First-principles data

* methylated a-SiO₂ representing SiOCH, with surface densities of 2.8 nm⁻² for Si-CH₃ and 1.4 nm⁻² for OH, bis(acetylacetonato)dicarbonylruthenium adsorbed on a full inhibitor layer of (dimethylamino)trimethylsilane (bound by SiMe3(NMe2) + H* → SiC3H9* + C2H7N; 0.7 per nm²), surface cell area 1.45 nm²: transition-state theory on optB88-vdW//r²SCAN+rVV10 (remark: not checked against measurements; one patch of a glass that a learned potential made; the slab may have a lower form; with estimated vibrations) Arrhenius activation energy of molecular desorption at 250 °C 1.19 eV, log10 of the molecular desorption rate constant in s⁻¹ at 150 °C 4.5, log10 of the molecular desorption rate constant in s⁻¹ at 250 °C 7.2, log10 of the molecular desorption rate constant in s⁻¹ at 350 °C 9.1
* bare W(110), MoCl5 adsorbed on a full inhibitor layer of aniline (bound by aniline → C6H6N* + ½ H2; 2.0 per nm²), less one molecule per cell,, 1.48 nm² cell: transition-state theory on optB88-vdW//r²SCAN+rVV10 (remark: not checked against measurements; with estimated vibrations) Arrhenius activation energy of molecular desorption at 400 °C 6.46 eV, log10 of the molecular desorption rate constant in s⁻¹ at 250 °C -43.6, log10 of the molecular desorption rate constant in s⁻¹ at 400 °C -29.7, log10 of the molecular desorption rate constant in s⁻¹ at 550 °C -20.9
* clean Cu(111), Hf(NO3)4 adsorbed on a full inhibitor layer of acetic acid (bound by AcOH → C2H3O2* + ½ H2; 6.7 per nm²), less one molecule per cell,, surface cell area 1.48 nm²: transition-state theory on optB88-vdW//r²SCAN+rVV10 (remark: not checked against measurements; with estimated vibrations) Arrhenius activation energy of molecular desorption at 250 °C 0.84 eV, log10 of the molecular desorption rate constant in s⁻¹ at 150 °C 7.6, log10 of the molecular desorption rate constant in s⁻¹ at 250 °C 9.6, log10 of the molecular desorption rate constant in s⁻¹ at 350 °C 10.9
* clean Mo(110), tetrakis(dimethylamido)molybdenum adsorbed on a full inhibitor layer of acetic acid (bound by AcOH → C2H3O* + O* + ½ H2; 3.9 per nm²), less one molecule per cell,, surface cell area 1.54 nm²: transition-state theory on rev-vdW-DF2//r²SCAN+rVV10 (remark: not checked against measurements; each molecule is taken to wait as the bound ion; its electronic state is in doubt; the adsorbed precursor is ionized, so this holds only at about one per cell; with estimated vibrations) Arrhenius activation energy of molecular desorption at 250 °C 1.33 eV, log10 of the molecular desorption rate constant in s⁻¹ at 150 °C 2.8, log10 of the molecular desorption rate constant in s⁻¹ at 250 °C 5.8, log10 of the molecular desorption rate constant in s⁻¹ at 350 °C 7.9
* amorphous Si₃N₄ with 4.3 NH₂ and 4.3 NH per 100 Å² of surface, MoO2Cl2 adsorbed on a full inhibitor layer of butanoic acid (bound by nPrCOOH + NH2* → C4H7O2* + NH3; 4.3 per nm²), surface cell area 1.16 nm²: transition-state theory on r²SCAN+rVV10 (remark: not checked against measurements; one patch of a glass that a learned potential made; the slab has a lower form; with estimated vibrations) Arrhenius activation energy of molecular desorption at 400 °C 0.97 eV, log10 of the desorption prefactor of the molecularly adsorbed species in s⁻¹ at 400 °C 17.5, log10 of the molecular desorption rate constant in s⁻¹ at 250 °C 8.2, log10 of the molecular desorption rate constant in s⁻¹ at 400 °C 10.3, log10 of the molecular desorption rate constant in s⁻¹ at 550 °C 11.6
* bare Co(0001), tetrakis(dimethylamido)zirconium adsorbed, 0.84 nm² cell: transition-state theory on rev-vdW-DF2//r²SCAN+rVV10 (remark: this method missed its lab check on desorption; crowded by its periodic images) Arrhenius activation energy of molecular desorption at 250 °C 2.29 eV, log10 of the molecular desorption rate constant in s⁻¹ at 150 °C -4.3, log10 of the molecular desorption rate constant in s⁻¹ at 250 °C 1.0, log10 of the molecular desorption rate constant in s⁻¹ at 350 °C 4.5, log10 of the molecular desorption rate constant in s⁻¹ at 450 °C 7.0
* a-HfO₂ with an OH site density of 6.7 sites/nm², Mo(CO)6 adsorbed, surface cell area 1.19 nm²: transition-state theory on ωB97M-V//r²SCAN+rVV10 (remark: not checked against measurements; one patch of a glass that a learned potential made) Arrhenius activation energy of molecular desorption at 250 °C 0.70 eV, log10 of the molecular desorption rate constant in s⁻¹ at 150 °C 8.5, log10 of the molecular desorption rate constant in s⁻¹ at 250 °C 10.1, log10 of the molecular desorption rate constant in s⁻¹ at 350 °C 11.2, log10 of the molecular desorption rate constant in s⁻¹ at 450 °C 12.0
* clean Ru(0001), RuO4 adsorbed on a full inhibitor layer of bis(dimethylamino)dimethylsilane (bound by SiMe2(NMe2)2 → SiC6H17N2* + ½ H2; 1.9 per nm²), less one molecule per cell,, surface cell area 1.57 nm²: transition-state theory on rev-vdW-DF2//r²SCAN+rVV10 (remark: not checked against measurements; with estimated vibrations) Arrhenius activation energy of molecular desorption at 250 °C 4.30 eV, log10 of the molecular desorption rate constant in s⁻¹ at 150 °C -33.6, log10 of the molecular desorption rate constant in s⁻¹ at 250 °C -23.7, log10 of the molecular desorption rate constant in s⁻¹ at 350 °C -17.1
* a-TiO₂ with an OH site density of 4.1 sites/nm², tetrakis(dimethylamido)titanium adsorbed on a full inhibitor layer of bis(dimethylamino)dimethylsilane (bound by SiMe2(NMe2)2 + H* → SiC4H12N* + C2H7N; 2.0 per nm²), less one molecule per cell,, surface cell area 1.46 nm²: transition-state theory on HSE06-D3(BJ)//r²SCAN+rVV10 (remark: not checked against measurements; one patch of a glass that a learned potential made; with estimated vibrations) Arrhenius activation energy of molecular desorption at 250 °C 1.43 eV, log10 of the molecular desorption rate constant in s⁻¹ at 150 °C 7.3, log10 of the molecular desorption rate constant in s⁻¹ at 250 °C 10.6, log10 of the molecular desorption rate constant in s⁻¹ at 350 °C 12.8
* OH-covered Cu₂O(100) (5.6 bridging OH per nm²), a model for native Cu oxide, bis(ethylcyclopentadienyl)ruthenium adsorbed on a full inhibitor layer of bis(dimethylamino)dimethylsilane (bound by SiMe2(NMe2)2 + H* → SiC4H12N* + C2H7N; 1.4 per nm²), surface cell area 1.43 nm²: transition-state theory on optB88-vdW//r²SCAN+rVV10 (remark: not checked against measurements; with estimated vibrations) Arrhenius activation energy of molecular desorption at 250 °C 0.90 eV, log10 of the molecular desorption rate constant in s⁻¹ at 150 °C 7.5, log10 of the molecular desorption rate constant in s⁻¹ at 250 °C 9.6, log10 of the molecular desorption rate constant in s⁻¹ at 350 °C 11.0
* a-Al₂O₃ with an OH site density of 7.2 sites/nm², bis(cyclopentadienyl)dihydridomolybdenum adsorbed on a full inhibitor layer of bis(dimethylamino)dimethylsilane (bound by SiMe2(NMe2)2 + H* → SiC4H12N* + C2H7N; 1.8 per nm²), less one molecule per cell,, surface cell area 1.11 nm²: transition-state theory on optB88-vdW//r²SCAN+rVV10 (remark: not checked against measurements; one patch of a glass that a learned potential made; the slab has a lower form; with estimated vibrations) Arrhenius activation energy of molecular desorption at 250 °C 1.18 eV, log10 of the molecular desorption rate constant in s⁻¹ at 150 °C 3.0, log10 of the molecular desorption rate constant in s⁻¹ at 250 °C 5.7, log10 of the molecular desorption rate constant in s⁻¹ at 350 °C 7.5
* bare TiN(100), MoO2Cl2 adsorbed on a full inhibitor layer of hexanethiol (bound by HexSH → C6H13S* + ½ H2; 5.6 per nm²), less one molecule per cell,, 1.78 nm² cell: transition-state theory on r²SCAN+rVV10 (remark: not checked against measurements; with estimated vibrations) Arrhenius activation energy of molecular desorption at 400 °C 3.30 eV, log10 of the desorption prefactor of the molecularly adsorbed species in s⁻¹ at 400 °C 19.1, log10 of the molecular desorption rate constant in s⁻¹ at 250 °C -12.7, log10 of the molecular desorption rate constant in s⁻¹ at 400 °C -5.6, log10 of the molecular desorption rate constant in s⁻¹ at 550 °C -1.1